Within HSE06, a complex of a C-on-Si substitution and a Hf-on-Si substitution in beta-Si3N4 (net spin moment: 0 μB for charge 0, 1 μB for charge -1) (remark: such values missed their lab check) is found to have a FWHM at 0 K of the luminescence from electron capture by a centre of charge 0 of 0.50 eV and an emission linewidth at 0 K for hole capture by the -1 charge state of 0.64 eV.
A complex of antisite Si on the C sublattice and the C vacancy in 4H-SiC (hk configuration on C sites, total magnetic moment 0 μ_B for q = 0 and 1 μ_B for q = -1) was studied in HISS (remark: such values missed their lab check), where its emission linewidth at 0 K for hole capture by the -1 charge state equals 0.41 eV.